First-principles data

r2SCAN gives Fe₉Ge [C2/m] (20 GPa) a longest Fe bond length in the first coordination shell of 2.876 Å and a change in cell volume of -8.632 %.

HSE06 predicts that OsRuFe2P8 [C2/m] (+2% uniaxial strain along [001]) has a longest Fe bond length in the first coordination shell of 2.275 Å and a mean transverse strain ε_trans of -0.308 %.